## (100)-oriented YNi2Si2 surface (I4/mmm), 3.9 Å thick
PBEsol results
mean nearest-neighbour (NN) spacing: 2.334 Å
vertical distance between the film's topmost and bottommost nuclei: 2.366 Å
minimum nearest-neighbour distance: 2.248 Å

## Co2FeAl (Fm-3m), (110) surface, 8.0 Å film
PBEsol results
mean nearest-neighbour (NN) spacing: 2.388 Å
vertical distance between the film's topmost and bottommost nuclei: 6.243 Å
minimum nearest-neighbour distance: 2.362 Å

## (101)-oriented RhPb2 surface (I4/mcm), 6.6 Å thick
r2SCAN results
mean nearest-neighbour (NN) spacing: 2.756 Å
vertical distance between the film's topmost and bottommost nuclei: 5.031 Å
minimum nearest-neighbour distance: 2.685 Å

## (100)-oriented MoSi2-type FeAl2 surface, 5.9 Å thick
PBEsol results
remark: doubtful
mean nearest-neighbour (NN) spacing: 2.443 Å
vertical distance between the film's topmost and bottommost nuclei: 4.500 Å
minimum nearest-neighbour distance: 2.397 Å

## (100)-oriented NaAs surface (P2_12_12_1), 8.9 Å thick
PBEsol results
mean nearest-neighbour (NN) spacing: 2.687 Å
vertical distance between the film's topmost and bottommost nuclei: 7.835 Å
minimum nearest-neighbour distance: 2.342 Å

## (11-20)-oriented GaBP2 surface (R3m), 3.5 Å thick
r2SCAN results
mean nearest-neighbour (NN) spacing: 1.975 Å
vertical distance between the film's topmost and bottommost nuclei: 2.478 Å
minimum nearest-neighbour distance: 1.855 Å

## SrCdGeTe4 (P-42m), (100) surface, 21.0 Å film
PBE results
mean nearest-neighbour (NN) spacing: 2.789 Å
vertical distance between the film's topmost and bottommost nuclei: 19.93 Å
minimum nearest-neighbour distance: 2.620 Å

## ordered SnS1.5Se0.5 (Pmc2_1), two-dimensional crystal, 2L
PBE+D3(BJ) results
mean nearest-neighbour (NN) spacing: 2.604 Å
thickness d from the bottommost to the topmost atom: 9.056 Å
average layer spacing d_avg: 5.944 Å

## (11-20)-oriented WRu surface (R-3m), 4.1 Å thick
PBEsol results
mean nearest-neighbour (NN) spacing: 2.500 Å
vertical distance between the film's topmost and bottommost nuclei: 2.450 Å
minimum nearest-neighbour distance: 2.392 Å

## breithauptite (NiSb), (10-10)-oriented surface, 6.9 Å thick
PBE results
mean nearest-neighbour (NN) spacing: 2.540 Å
vertical distance between the film's topmost and bottommost nuclei: 5.536 Å
minimum nearest-neighbour distance: 2.497 Å

## (100)-oriented PdNiSi2 surface (Pmn2_1), 3.4 Å thick
PBE results
mean nearest-neighbour (NN) spacing: 2.240 Å
vertical distance between the film's topmost and bottommost nuclei: 1.903 Å
minimum nearest-neighbour distance: 2.192 Å

## (001)-oriented orthorhombic PdSi surface, 9.1 Å thick
PBEsol results
mean nearest-neighbour (NN) spacing: 2.416 Å
vertical distance between the film's topmost and bottommost nuclei: 8.010 Å
minimum nearest-neighbour distance: 2.395 Å

## (110)-oriented ordered Sn0.5Ge0.5Te surface (P4/mmm), 12.2 Å thick
PBEsol results
mean nearest-neighbour (NN) spacing: 2.838 Å
vertical distance between the film's topmost and bottommost nuclei: 9.402 Å
minimum nearest-neighbour distance: 2.728 Å

## (11-20)-oriented Li2MgSnGe2 surface (R3m), 4.5 Å thick
PBE results
mean nearest-neighbour (NN) spacing: 2.682 Å
vertical distance between the film's topmost and bottommost nuclei: 2.790 Å
minimum nearest-neighbour distance: 2.624 Å

## (110)-oriented alpha-Ca surface, 13.5 Å thick
PBEsol results
mean nearest-neighbour (NN) spacing: 3.788 Å
vertical distance between the film's topmost and bottommost nuclei: 11.40 Å
minimum nearest-neighbour distance: 3.769 Å

## MoGeSi (I4mm), (110) surface, 9.2 Å film
PBEsol results
mean nearest-neighbour (NN) spacing: 2.550 Å
vertical distance between the film's topmost and bottommost nuclei: 7.086 Å
minimum nearest-neighbour distance: 2.498 Å

## Ga5As4Sb (Imm2), (100) surface, 8.2 Å film
PBEsol results
mean nearest-neighbour (NN) spacing: 2.469 Å
vertical distance between the film's topmost and bottommost nuclei: 7.085 Å
minimum nearest-neighbour distance: 2.441 Å

## (11-20)-oriented ordered Cd0.5Hg0.5Se0.5Te0.5 surface (R3m), 6.8 Å thick
PBE results
mean nearest-neighbour (NN) spacing: 2.703 Å
vertical distance between the film's topmost and bottommost nuclei: 5.133 Å
minimum nearest-neighbour distance: 2.633 Å

## InB2N3 (R-3c), two-dimensional crystal, 1 monolayer
rev-vdW-DF2 results
mean nearest-neighbour (NN) spacing: 1.567 Å
thickness d from the bottommost to the topmost atom: 0.000 Å
a: 4.897 Å

## NiCu (P-6m2), (11-20) surface, 6.2 Å film
PBEsol results
mean nearest-neighbour (NN) spacing: 2.384 Å
vertical distance between the film's topmost and bottommost nuclei: 4.899 Å
minimum nearest-neighbour distance: 2.323 Å

## AuCuAl2 (P21/m), (001) surface, 6.3 Å film
PBEsol results
mean nearest-neighbour (NN) spacing: 2.467 Å
vertical distance between the film's topmost and bottommost nuclei: 5.448 Å
minimum nearest-neighbour distance: 2.417 Å

## (110)-oriented V5S4 surface (I4/m), 18.8 Å thick
PBEsol results
mean nearest-neighbour (NN) spacing: 2.318 Å
vertical distance between the film's topmost and bottommost nuclei: 16.80 Å
minimum nearest-neighbour distance: 2.285 Å

## Sn2GeSe6 (R-3), two-dimensional crystal, 1 monolayer
PBE+D3(BJ) results
mean nearest-neighbour (NN) spacing: 2.616 Å
thickness d from the bottommost to the topmost atom: 3.136 Å
a: 6.489 Å

## (11-20)-oriented TaVN2 surface (P-6m2), 4.3 Å thick
PBE results
mean nearest-neighbour (NN) spacing: 2.013 Å
vertical distance between the film's topmost and bottommost nuclei: 2.820 Å
minimum nearest-neighbour distance: 1.939 Å

## (11-20)-oriented ordered PbSe0.5Te0.5 surface (R-3m), 8.8 Å thick
LDA results
mean nearest-neighbour (NN) spacing: 2.874 Å
vertical distance between the film's topmost and bottommost nuclei: 6.782 Å
minimum nearest-neighbour distance: 2.828 Å

## (010)-oriented LaPt2GeSi surface (Pmm2), 6.5 Å thick
PBEsol results
mean nearest-neighbour (NN) spacing: 2.574 Å
vertical distance between the film's topmost and bottommost nuclei: 4.720 Å
minimum nearest-neighbour distance: 2.400 Å

## ordered Hf0.5Ti0.5SeTe (P2/m), two-dimensional crystal, 2L
PBE+D3(BJ) results
mean nearest-neighbour (NN) spacing: 2.659 Å
thickness d from the bottommost to the topmost atom: 10.12 Å
average layer spacing d_avg: 6.365 Å

## (001)-oriented ordered Hf0.5Zr0.5O2 surface (P2_1), 10.5 Å thick
PBEsol results
mean nearest-neighbour (NN) spacing: 2.020 Å
vertical distance between the film's topmost and bottommost nuclei: 9.560 Å
minimum nearest-neighbour distance: 1.929 Å

## (11-20)-oriented InAl2As3 surface (P3m1), 6.2 Å thick
r2SCAN results
mean nearest-neighbour (NN) spacing: 2.468 Å
vertical distance between the film's topmost and bottommost nuclei: 4.863 Å
minimum nearest-neighbour distance: 2.416 Å

## (111)-oriented α′-Ag3In surface (Pm-3m), 14.7 Å thick
PBE results
mean nearest-neighbour (NN) spacing: 2.971 Å
vertical distance between the film's topmost and bottommost nuclei: 12.80 Å
minimum nearest-neighbour distance: 2.950 Å

## (10-10)-oriented HfTaC2 surface (R-3m), 5.5 Å thick
PBEsol results
mean nearest-neighbour (NN) spacing: 2.067 Å
vertical distance between the film's topmost and bottommost nuclei: 4.413 Å
minimum nearest-neighbour distance: 1.981 Å

## (11-20)-oriented ordered Ga0.5Al0.5As surface (R3m), 4.0 Å thick
r2SCAN results
mean nearest-neighbour (NN) spacing: 2.387 Å
vertical distance between the film's topmost and bottommost nuclei: 2.469 Å
minimum nearest-neighbour distance: 2.383 Å